Simulation summary

In3PAsSb (space group Imm2), (100) surface, 6.5 Å film by HSE06 hybrid DFT => E_vac − E_CBM 4.26 eV
rhombohedral sodium yttrium chloride (Na3YCl6) (space group No. 148), (11-20)-oriented surface, 10.5 Å film by HSE06@PBE => E_vac − E_CBM 2.12 eV
alpha-cristobalite SiO2 (space group P41212), (001) surface, 8.8 Å film by r2SCAN meta-GGA => E_vac − E_CBM 4.19 eV [experiment: SiO2 (amorphous): electron affinity 0.9 eV (300 K, approximate)]
ordered Sn0.5Ge0.5HfO3, 2D sheet by LAK (remark: doubtful) => E_vac − E_CBM 2.53 eV
Li2TaNbO6 (space group R-3), (11-20) surface, 10.3 Å film by HSE06@PBE => E_vac − E_CBM 3.02 eV
ferroelectric NaNO2, (010)-oriented surface, 8.1 Å film by DFT (PBE) => E_vac − E_CBM 4.44 eV
gamma-Y2Si2O7 (space group No. 14), (010)-oriented surface, 5.4 Å film by HSE06@PBE => E_vac − E_CBM 2.12 eV
rhombohedral lanthanum scandium aluminum oxide (La2ScAlO6) (space group No. 148), (11-20)-oriented surface, 11.1 Å film by DFT (PBEsol) => E_vac − E_CBM 2.20 eV
rhombohedral scandium telluride (Sc2Te3) (space group No. 166), 2D sheet, 3 layers by r2SCAN meta-GGA => E_vac − E_CBM 4.92 eV
ZrS2, neutral S-on-Zr antisite in a sheet, 36-atom cell by DFT (PBEsol) (remark: doubtful) => E_vac − E_CBM 5.17 eV
Ga3As2Sb (space group P3m1), (11-20) surface, 6.3 Å film by DFT (PBE) => E_vac − E_CBM 4.58 eV
O1-NiO2 (space group P-3m1), sheet, 2 layers by HSEsol => E_vac − E_CBM 7.06 eV